Simulation summary

Formula & Theory & Remark & Rate per path of hopping on the terrace (25 °C) [s⁻¹] & Rate per path of hopping on the terrace (100 °C) [s⁻¹] & Rate per path of hopping on the terrace (250 °C) [s⁻¹] & Rate per path of hopping on the terrace (400 °C) [s⁻¹] \\
\hline
a single Ag adatom at a close-packed step of Rh(100) & transition-state theory on PBEsol & the same calculation in r2SCAN+rVV10 missed its lab check on barriers & 5500 & 300000 & 2.9e+07 & 3.7e+08 \\
lone In adatom at a step of Al(100) whose edge runs along a close-packed row & transition-state theory on RPBE with r²SCAN+rVV10's prefactor & the same calculation in r2SCAN+rVV10 missed its lab check on barriers & 2.6e+08 & 1.5e+09 & 1.2e+10 & 3.6e+10 \\
single Nb adatom at an A step (with a square microfacet) of Cu(111) & transition-state theory on RPBE with r²SCAN+rVV10's prefactor & the same calculation in r2SCAN+rVV10 missed its lab check on barriers; the adatom is metastable, as it's lower once it enters or rearranges the surface; only a scale, as the barrier is under 3 kT & 2.1e+11 & 3.1e+11 & 5e+11 & 6.5e+11 \\
lone Ir adatom at a step of Pt(100) whose edge runs along a close-packed row & transition-state theory on RPBE with r²SCAN+rVV10's prefactor & the same calculation in r2SCAN+rVV10 missed its lab check on barriers; the adatom is metastable, as it's lower once it enters or rearranges the surface; functionals disagree on its spin & 2.7e-09 & 4.4e-05 & 2.8 & 1300 \\